First-principles data

crystal  symmetry  case  functional  remark  axial ZFS DSS from the spin-spin interaction alone [MHz]  absolute value of the rhombic ZFS parameter E (spin-spin part) [MHz]
α-quartz SiO2  P3221  P on O's site, charge +1, spin 1, about C1 symmetry  HSE06  such values missed their lab check; the ground state is unsure; not corrected for spin contamination  9853  227
3C-SiC  -  O–vacancy defect pair (O_C–Vac_Si), 3C polytype, 0 charge state, S = 1, approximately C_3v symmetry  HSE06  such values missed their lab check; not corrected for spin contamination  2001  0.00
cubic C  Fd-3m, No. 227  O–vacancy pair (O_C–Vac_C), q = -1, S = 3/2, approximate Cs symmetry  DD-PBE0 on HSE06 geometries  such values missed their lab check; the ground state is unsure; not corrected for spin contamination  -1228  239
Si-I  -  B–vacancy pair (B_Si–Vac_Si), defect charge -1, total spin 1, approximate point group C3v  DD-PBE0 on HSE06 geometries  such values missed their lab check; not corrected for spin contamination  755  0.00